Calculations on a Si₂O≡Si• defect at the SiO2/Si0.75Ge0.25(001) interface, Si0.75Ge0.25 pseudomorphic to Si (0.7 Å into the Si0.75Ge0.25 from interface 2, total charge 0, reaction: Si• + H2O → Si-OH + H) with HSE06 hybrid DFT (remark: one path at one site in one model; the released atom ends up bonded, not free; an end point may not be fully relaxed; the path dips below its start; not checked against measurements) yield an E_IS − E(DB⁰) − E(H2O, gas) of 1.08 eV.

Calculations on trivalent Si center back-bonded to two Si atoms and one O atom near the Si(001)/HfO2 interface (0.4 Å into the Si from interface 1, the upper (001) face of Si against HfO2, total charge 0, reaction: Si• + H2O → Si-OH + H) with LC-ωPBE (remark: one path at one site in one model; the released atom ends up bonded, not free; an end point may not be fully relaxed; the path dips below its start; not checked against measurements) yield an E_IS − E(DB⁰) − E(H2O, gas) of -0.21 eV.

With HISS, we obtain for a Si dangling bond (back-bonded to two Ge and one O) near the HfO2/SiO2/Si0.75Ge0.25(001) interface with Si0.75Ge0.25 strained to Si (0.4 Å into the Si0.75Ge0.25 from interface 4, the lower (001) face of Si0.75Ge0.25 against SiO2, total charge 0, reaction: Si• + H2O → Si-OH + H) (remark: one path at one site in one model; the molecule starts bonded to another atom; the released atom ends up bonded, not free; not checked against measurements) an E_IS − E(DB⁰) − E(H2O, gas) of -1.29 eV.

Calculations on Si dangling bond back-bonded to two Si and one O near the interface of the HfO2/SiO2/Si(001) stack (0.5 Å into the Si from interface 4, the lower (001) face of Si against SiO2, total charge 0, reaction: Si• + H2O → Si-OH + H) with RPBE (remark: one path at one site in one model; the released atom ends up bonded, not free; not checked against measurements) yield an E_IS − E(DB⁰) − E(H2O, gas) of -0.66 eV, a transition-state energy, E_TS, with the bare neutral dangling bond and H2O in the gas phase as the energy zero of 0.57 eV and an E_FS − E(DB⁰) − E(H2O, gas) of -0.74 eV.

Calculations on a Si dangling bond (backed by three O) near the interface of SiO2 on the polar faces of 4H-SiC (4.6 Å into the amorphous SiO2 from interface 1, the Si face, (0001), of 4H-SiC against SiO2, total charge 0, reaction: Si• + H2O → Si-OH + H) with HISS (remark: one path at one site in one model; not checked against measurements) yield an E_IS − E(DB⁰) − E(H2O, gas) of -0.08 eV and an E_FS − E(DB⁰) − E(H2O, gas) of -0.68 eV.

Calculations on a Si dangling bond back-bonded to three C atoms near the Al2O3/4H-SiC(0001) interface (0.8 Å into the 4H-SiC from interface 1, the Si face, (0001), of 4H-SiC against Al2O3, total charge 0, reaction: Si• + H2O → Si-OH + H) with r2SCAN meta-GGA (remark: one path at one site in one model; an end point may not be fully relaxed; not checked against measurements) yield an E_IS − E(DB⁰) − E(H2O, gas) of -0.17 eV.

Calculations on an O₂Si≡Si• centre near the SiO2/Si(110) interface (1.4 Å into the amorphous SiO2 from interface 1, total charge 0, reaction: Si• + H2O → Si-OH + H) with HISS (remark: one path at one site in one model; the released atom ends up bonded, not free; an end point may not be fully relaxed; the path dips below its start; not checked against measurements) yield an E_IS − E(DB⁰) − E(H2O, gas) of -0.16 eV.

Calculations on a threefold-coordinated Ga atom with one dangling bond and three N neighbours, near the interface between SiO2 and the polar faces of GaN (0.7 Å into the GaN from interface 1, the Ga face, (0001), of GaN against SiO2, total charge 0, reaction: Ga• + H2O → Ga-OH + H) with RPBE (remark: one path at one site in one model; the released atom ends up bonded, not free; may include a change elsewhere in the stack; not checked against measurements) yield an E_IS − E(DB⁰) − E(H2O, gas) of -0.65 eV and a transition-state energy, E_TS, with the bare neutral dangling bond and H2O in the gas phase as the energy zero of 0.94 eV.

Calculations on a Ge dangling bond (backed by two O and one Ge) near the interface of GeO2 on Ge(001) (model 2) (1.1 Å into the amorphous GeO2 from interface 1, total charge 0, reaction: Ge• + H2O → Ge-OH + H) with HSE06 hybrid DFT (remark: one path at one site in one model; the released atom ends up bonded, not free; an end point may not be fully relaxed; may include a change elsewhere in the stack; the path dips below its start; not checked against measurements) yield an E_IS − E(DB⁰) − E(H2O, gas) of 0.08 eV.

With LC-ωPBE, we obtain for a germanium dangling bond with two Si back-bonds and one Ge back-bond near the SiO2/Si0.5Ge0.5(001) interface, Si0.5Ge0.5 relaxed (0.9 Å into the Si0.5Ge0.5 from interface 1, total charge 0, reaction: Ge• + H2O → Ge-OH + H) (remark: one path at one site in one model; the released atom ends up bonded, not free; not checked against measurements) an E_IS − E(DB⁰) − E(H2O, gas) of 0.02 eV and a transition-state energy, E_TS, with the bare neutral dangling bond and H2O in the gas phase as the energy zero of 1.27 eV.